First-principles data

When a (100) slab of gersdorffite-Pca21 (NiAsS) (11.2 Å thick) is calculated with HSE06, the theoretical band gap is 0.0 eV.
When a (110)-oriented Ta4MoCr surface (P4/mmm) (6.7 Å thick) is calculated with HSE06, the mean density of states in a window of roughly ±0.2 eV centred on EF is 0.761 states/eV per atom.
When a neutral N vacancy (next to 3 Y and 1 Zn) in Y6ZnGeN8 (P-42m) (32-atom simulation cell) is calculated with HSE06 (remark: doubtful), the total spin moment per cell is 0.250 μB and the maximum local spin moment is 0.015 μB.
We ran PBEsol on ZrNbAlC (P-6m2) (remark: without LO-TO splitting) and found that its highest Γ-point phonon frequency is 616 cm⁻¹.